Simulation summary

At the r2SCAN+rVV10 with HSE06 band edges level, the cubic TbMg(100)/monoclinic indium germanate (110) contact (remark: this method failed a lab check: a barrier's change between two metals on one substrate; 4f levels left out) shows an n-type barrier height of -0.29 eV and a p-type barrier height of 4.17 eV. At the r2SCAN+rVV10 with HSE06 band edges level, 1L-MoSe2 on an iridium(100) electrode (remark: this method failed a lab check: a barrier's change between two contacts, against spectra) shows an n-type barrier height of 0.938 eV and a p-type barrier height of 0.867 eV. At the r2SCAN+rVV10 with HSE06 band edges level, the monoclinic tantalum diarsenide (100)/orthorhombic germanium selenide (100) contact (remark: this method failed a lab check: a barrier's change between two metals on one substrate) shows an n-type barrier height of 0.54 eV and a p-type barrier height of 0.79 eV. At the r2SCAN+rVV10 with HSE06 band edges level, the hexagonal dihafnium sulfide (10-10)/cubic aluminum phosphide (111)A contact (remark: this method failed a lab check: a barrier's change between two metals on one substrate) shows an n-type barrier height of 0.48 eV and a p-type barrier height of 1.79 eV. According to r2SCAN with HSE06 band edges, CoGa on c-BN(001) (remark: this method failed its lab check) has an n-type barrier height of 3.09 eV and a p-type barrier height of 2.70 eV. According to r2SCAN with HSE06 band edges, Ta5Si3 on InAs(001) (remark: this method failed its lab check) has an n-type barrier height of -0.24 eV and a p-type barrier height of 0.49 eV. According to r2SCAN+rVV10 with HSE06 band edges, the platinum(111)–calcium titanate (100) interface has an n-type barrier height of 0.78 eV. At the r2SCAN with HSE06 band edges level, the La5Si3/silicon(100) contact, with Te segregation (remark: this method failed its lab check) shows an n-type barrier height of 0.31 eV and a p-type barrier height of 0.81 eV. At the r2SCAN with HSE06 band edges level, the nickel/H-terminated diamond(100) contact (remark: this method failed its lab check) shows an n-type barrier height of 4.85 eV and a p-type barrier height of 0.45 eV. According to r2SCAN+rVV10 with HSE06 band edges, the orthorhombic Cu3Sn(100)/rhombohedral RbErS2(10-14) contact (remark: this method failed a lab check: a barrier's change between two metals on one substrate; 4f levels left out) has an n-type barrier height of 1.14 eV and a p-type barrier height of 2.03 eV. At the r2SCAN+rVV10 with HSE06 band edges level, the cubic scandium arsenide (100)/orthorhombic strontium metatantalate (100) contact (remark: this method failed a lab check: a barrier's change between two metals on one substrate) shows an n-type barrier height of 0.23 eV and a p-type barrier height of 4.57 eV. According to r2SCAN+rVV10 with HSE06 band edges, Ir(111) on La2O3(0001) (A-type sesquioxide structure) has an n-type barrier height of 2.92 eV.